C15 Laves phase Ir2Ce by r²SCAN → cell volume per atom 18.2 A^3/atom
CuPd2Mn (space group Fm-3m, No. 225) by r²SCAN → net spin moment 1.16 μ_B/atom
vanadyl hydroxide (VO(OH)2) (space group C2/c, No. 15) by r2SCAN+rVV10 → calculated E_gap 1.16 eV
Hg2Sr (space group P6/mmm, No. 191) by r²SCAN → hyperbolic window width ΔE 0.00 eV, chroma C* 12, lightness index L* 80, CIELAB a* 6, CIELAB yellow-blue coordinate b* 11, minimum plasma energy over polarizations 4.47 eV
TaTlS3 (space group Pnma, No. 62) by vdW-DF3-opt2 → net spin moment 0.00 μ_B/atom
lithium zinc bromide (Li2ZnBr4) (space group Pmn21, No. 31) by r2SCAN, static, by perturbation theory → static Kurtz–Perry coefficient dKP 0.65 pm/V, static-limit second-order nonlinear coefficient d for identical polarisations at the optimum orientation 1.17 pm/V
cesium metatitanate (Cs2TiO3) (space group Cmcm, No. 63) by r²SCAN → calculated E_gap 3.98 eV
CuNbOCl4 (space group P4/n) by HSE → calculated Eg^dir 1.76 eV
ZrCoGeH (space group P4/nmm) by linear response in PBEsol → electron-phonon coupling constant λ 0.32
VRbB2O6 (space group Cc, No. 9) by r²SCAN → maximum thickness-extensional electromechanical coupling k_t² 7.3 %, maximum longitudinal piezoelectric strain coefficient 19.2 pC/N, highest longitudinal piezoelectric stress constant 0.51 C m⁻², largest thin-film transverse piezoelectric coefficient e31,f 0.39 C m⁻², piezoelectric voltage coefficient g33 along the direction of its maximum 357.0 mV m/N, maximum piezoelectric energy-harvesting FOM (e31,f)²/(ε_0ε_r) 3.1 GPa
Ga2MgGe2O8 (space group P-3, No. 147) by r2SCAN, averaged at 300 K → average hole effective mass 7.82 m_0
AlK3Sb2O6 (space group P-3m1, No. 164) by r²SCAN → cell volume per atom 16.1 A^3/atom